Computed values

HSE06 predicts that the (10-10) surface of Zr3NiCu2Al3 in P-62m (11.2 Å film) has a computed energy gap of 0.0 eV.
PBEsol gives a neutral vacant zirconium site (Va_Zr) (3-fold site) in ordered ZrSb0.5As0.25P0.25 in P-3m1 (32-atom cell, from the pure elements) an energy of formation of 4.0 eV.
PBEsol predicts that Ba5Co5O14 in P-3m1 has an elastic tensor component C33 of 221.4 GPa, an elastic tensor component C44 of 39.32 GPa, a maximum site-projected spin moment of 2.578 Bohr magnetons and a Poisson's ratio (Voigt–Reuss–Hill average) of 0.307.
HSE06+D3(BJ) predicts that substitutional nitrogen on the sulfur site (N_S) in MoSTe in Pnma (1 in 8) (remark: doubtful: it includes the strain energy of another functional's geometry) has a substitutional energy of 2.0 eV.